At the SevenNet-l3i5 (machine-learned potential) level, a substitutional Al impurity at the Ge site (AlGe) (site 3 of 7) in Ge$_7$C (space group Pm) (1 in every 28 substituted) shows a substitution energy of -0.34 eV. According to HSE06, a substitutional Y impurity at the Sn site (YSn) in intermetallic Ti$_5$Sn$_3$ (space group P6$_3$/mcm) (1 in every 12 substituted) has a substitution energy of 3.45 eV. At the TM level, Cd substituting for Ag (13-fold site) in TiAg2Cu3Al4 (space group Cm) (1 in 6) (remark: doubtful: it includes the strain energy of another functional's geometry) shows a substitution energy of 0.35 eV. At the PBEsol level, a substitutional Si impurity at the Cu site (SiCu) in Sr$_2$CuO$_3$ (distrontium copper trioxide) (space group Immm) (1 in every 5 substituted) shows a substitution energy of -2.80 eV. According to PBEsol, a substitutional Bi impurity at the Mo site (BiMo) in hafnium molybdenum oxide (HfMoO$_4$) (space group I4$_1$/amd) (1 in every 4 substituted) has a substitution energy of 1.61 eV. At the HSE06 level, a substitutional Hg impurity at the Sb site (HgSb) in SnSb$_2$Te$_4$ (space group R$\bar{3}$m) (1 in every 8 substituted) (remark: doubtful: it includes the strain energy of another functional's geometry) shows a substitution energy of 0.27 eV. According to r²SCAN+SOC, a substitutional La impurity at the Ca site (LaCa) in calcium yttrium nickel arsenide (CaYNi$_2$As$_2$) (space group P$\bar{3}$m1) (1 in every 4 substituted) has a substitution energy of -0.78 eV. At the MACE-MPA-0 (machine-learned potential) level, a substitutional Ca impurity at the Ba site (CaBa) in barium iridium oxide (Ba$_2$IrO$_4$) (space group I4/mmm) (1 in every 10 substituted) shows a substitution energy of 0.03 eV.